Calculated properties

Formula & Symmetry & System & Method & Result \\
\hline
CrMn₂Pd & Fm3̄m & - & MS-B86bl & N(E) within ~0.2 eV of EF 0.752 states/eV per atom; average Fermi velocity 2.869 10⁵ m/s; spin polarisation in the vicinity of the Fermi level -13.91 %; largest on-site spin moment 4.022 Bohr magnetons \\
ZrSn₃Se₈ & P3̄m1 & sheared by +3.38% between the [112̄0] and [0001] axes & r²SCAN+D3(BJ) & strain energy 0.858 meV per atom; σ_shear 0.308 GPa \\